Task: estimate the DFT (r2SCAN) result for monoclinic Ba2MgAg2 (C2/m, No. 12).
Answer: electron occupation of the 5p subshell per barium atom 6.0, band center ε_5p − EF of occupied Ba states -14.43 eV, electron occupation of the 4d subshell per silver atom 9.9 and band center ε_4d − EF of occupied Ag states -5.04 eV